When BOYS (Sr₃Y(BO₃)₃) (space group No. 148) is calculated with r2SCAN, the rms vibrational amplitude of strontium in the c direction at 298 K is 0.089 Å, the rms vibrational amplitude of strontium in a direction perpendicular to c at 298 K is 0.095 Å, the rms vibrational amplitude of yttrium in the c direction at 298 K is 0.074 Å, the rms vibrational amplitude of yttrium in a direction perpendicular to c at 298 K is 0.076 Å, the rms vibrational amplitude of boron in the c direction at 298 K is 0.082 Å and the rms vibrational amplitude of boron in a direction perpendicular to c at 298 K is 0.083 Å.
We ran r2SCAN+U on gamma-manganese(III) oxyhydroxide (at 600 K) and found that its a-axis κph within one 100 nm crystallite is 6.6 W/(m·K), its single-grain lattice thermal conductivity κl (b axis, 100 nm grain) is 3.3 W/(m·K) and its c-axis κph within one 100 nm crystallite is 6.7 W/(m·K).
We ran r2SCAN on Ca₂MoN₃ (space group No. 2) (at 600 K) and found that its a-axis κph within one 100 nm crystallite is 1.5 W/(m·K), its single-grain lattice thermal conductivity κl (b axis, 100 nm grain) is 1.9 W/(m·K) and its c-axis κph within one 100 nm crystallite is 1.9 W/(m·K).
When CaAl₂Ge₂O₈ (space group No. 147) (at 600 K) is calculated with r2SCAN, the a-axis κph within one 100 nm crystallite is 2.7 W/(m·K), the single-grain lattice thermal conductivity κl (b axis, 100 nm grain) is 2.7 W/(m·K) and the c-axis κph within one 100 nm crystallite is 2.1 W/(m·K).